[r2SCAN+rVV10] Bi-doped monoclinic ZrO2 (P21/c) with Bi on 18.8% of cation sites and charge-compensating vacancies on 4.69% of O sites, zero pressure, one Zr26Bi6O61 SQS: effective coordination of Bi atoms = 5.6, average bond length of Bi = 2.274 Å, effective coordination of Zr atoms = 6.5, average bond length of Zr = 2.144 Å, effective coordination of O atoms = 3.3, average bond length of O = 2.160 Å
[r2SCAN+rVV10] monoclinic (P21/c) HfO2 with Bi on 6.25% of the cation sites and compensating vacancies on 1.56% of the O sites, stress-free, one quasi-random Hf30Bi2O63 cell: effective coordination of Bi atoms = 5.9, average bond length of Bi = 2.286 Å, effective coordination of Hf atoms = 6.7, average bond length of Hf = 2.127 Å, effective coordination of O atoms = 3.4, average bond length of O = 2.132 Å
[r2SCAN+rVV10] antipolar o-Hf0.5Zr0.5O2 (Pbca) with 12.5% Bi cation substitution compensated by 3.12% vacancies on the O sublattice, zero pressure, one Hf14Zr14Bi4O62 SQS: effective coordination of Bi atoms = 5.9, average bond length of Bi = 2.306 Å, effective coordination of Hf atoms = 6.7, average bond length of Hf = 2.131 Å, effective coordination of Zr atoms = 6.5, average bond length of Zr = 2.144 Å